Task: estimate the HSE06 result for Al on Ga's site next to Mn on Ga's site in wurtzite GaN (space group P63mc) (charge +1, spin 3/2, about C1 symmetry, nucleus: Ga with 4 N at 1.93 to 2.00 Å, 3.21 Å from the atom with the most spin) (remark: the isotropic part lacks core polarization).
Answer: A_iso(⁶⁹Ga) 22.4 MHz and dipolar hyperfine coupling T(⁶⁹Ga) (A∥ = A_iso + 2T) 1.48 MHz